formula & symmetry & case & method & remark & result & experiment \\
\hline
PbB$_{2}$ZrO$_{6}$ & R-3, No. 148 & - & LAK & - & calculated minimum direct band gap 4.691 eV & - \\
Pd$_{2}$Ni$_{2}$Al & I4/mmm, No. 139 & - & PET-OMat-S (machine-learned potential) & - & wavenumber of the lowest-lying optical phonon at the Brillouin zone centre (negative if imaginary) 109.5 1/cm & - \\
InGa$_{5}$P$_{2}$As$_{4}$ & Pm, No. 6 & +1.2% (001) biaxial strain & DFT-r2SCAN & - & hole effective mass (harmonic mean over directions) 0.158 m_0; strain energy E$_{s}$ 3.366 meV per atom; direction-averaged in-plane stress σ$_{ip}$ (positive for tension) 1.932 GPa & - \\
Nb$_{2}$Ga & I4/mmm, No. 139 & - & PET-OMAD-S (machine-learned potential) & - & bulk elastic modulus 151 GPa & - \\
Cr$_{3}$Mn$_{4}$ & I4/mmm, No. 139 & - & DFT-r2SCAN & - & lattice parameter a 2.784 Å; unit-cell edge length c 19.58 Å; crystallographic density D$_{x}$ 8.225 g/cm3; mean nearest-neighbor separation 2.375 Å & - \\
YNiCuZn & R3m, No. 160 & +2% axial strain in the [11-20] direction & CHGNet 0.3.0 (machine-learned potential) & - & volume 17.2 Å³ per atom & - \\
ScBiS3 & R3c & +1% biaxial strain in the (0001) plane & DFT-HSE06 & doubtful: two programs disagree under PBEsol & hole effective mass (harmonic mean over directions) 0.965 m_0 & - \\
CaRuO$_{4}$ & I4$_{1}$/amd, No. 141 & -2% (001) biaxial strain & DFT-r2SCAN & - & net spin moment 0.00 μB/atom & - \\
Li2C2N2SeS & P1 & P1 order with 67% unlike pairs & SevenNet-0 (machine-learned potential) & - & bulk elastic modulus 11 GPa & - \\
La$_{2}$Lu$_{2}$SiGeO & Cmmm, No. 65 & - & DFT-PBEsol & - & DOS near E$_{F}$ (about ±0.4 eV) 0.725 states/eV per atom; ΔE vs. I4mm order 0.270 meV per atom & - \\
CaAg & Pm-3m & - & SevenNet-0 (machine-learned potential) & - & Voigt–Reuss–Hill shear modulus 15.52 GPa; Hill Young's modulus E$_{H}$ 41.10 GPa; C$_{11}$ 55.97 GPa; C$_{12}$ 30.46 GPa; C$_{44}$ 17.70 GPa; ν$_{VRH}$ 0.324 & - \\
rhombohedral LaFeO$_{3}$ & R-3c, No. 167 & -1% axial strain in the [11-20] direction & DFT (LDA) & - & net spin moment 0.78 μB/atom & unstrained LaFeO3 (orthorhombic perovskite, Pnma): saturation moment per atom = 0.0088 μB (single crystal, in a saturating field, weak ferromagnetic moment of canted antiferromagnet, bulk) \\
PbSnCd$_{2}$Se$_{4}$ & R3m, No. 160 & - & SG4 & doubtful: the gap is so narrow that the bands may be crossed or inverted & calculated band gap E$_{g}$ 0.05 eV & - \\
C$_{14}$H$_{8}$N$_{2}$Se$_{3}$ & Pca2$_{1}$, No. 29 & under 4 GPa pressure & r2SCAN+D4 & - & calculated minimum direct band gap 1.405 eV & - \\
La$_{3}$YAl$_{2}$O$_{9}$ & P3m1, No. 156 & - & DFT-HSE06 & - & calculated minimum direct band gap 4.000 eV; hole effective mass (harmonic mean over directions) 3.804 m_0 & - \\
MgZnTe2 & Pmn21 & +3% uniaxial strain along [100], other dimensions held & DD-RSH-CAM & - & calculated minimum direct band gap 2.675 eV & - \\
Cs2Ca2H2Cl3F & Cmcm & - & r2SCAN+SOC & - & ΔE vs. Fmmm order -1.948 meV per atom & - \\
CrB-type NbB & - & - & WC & - & calculated band gap E$_{g}$ 0.00 eV & band gap = 0 eV (B_f, a metal, no gap) \\
Mo$_{2}$Cr$_{2}$C$_{3}$ & C2/m, No. 12 & - & DFT-r2SCAN & - & formation enthalpy 0.01 eV/atom & - \\
Au$_{2}$HgSiS$_{3}$Se & Cm, No. 8 & - & DFT-HSE06 & - & formation enthalpy -0.26 eV/atom & - \\
BaSeI & Immm, No. 71 & - & DFT-PBEsol & - & θ$_{D}$ from the mean sound velocity 117.3 K & - \\
C5H10N2O6 & P21 & at 8 GPa & r2SCAN+D3(BJ) & without LO-TO splitting & ω$_{max}$(Γ) 3678 1/cm & - \\
BeCu$_{2}$GeS$_{4}$ & I-4, No. 82 & - & DFT-HSE06 & - & calculated band gap E$_{g}$ 2.42 eV & - \\
MnNi$_{3}$Pt & I4mm, No. 107 & at the lattice parameters of MnNi$_{3}$Co & HSEsol & - & net spin moment 1.31 μB/atom & - \\